Crystal, Case, Method, Shortest distance from the molecule's C to the surface's W [Å], Height of the precursor's Hf above the undisturbed layer's top heavy atom [Å], Net Bader charge of the adsorbed molecule [e]
bare W(110) slab, "(cyclopentadienyl)tris(dimethylamido)hafnium adsorbed on a full inhibitor layer of CF3COOH (bound by CF3COOH → C2OF3* + O* + ½ H2; 3.4 per nm²), less one molecule per cell,, 1.48 nm² cell", r²SCAN+rVV10, 2.66, 1.3, 0.29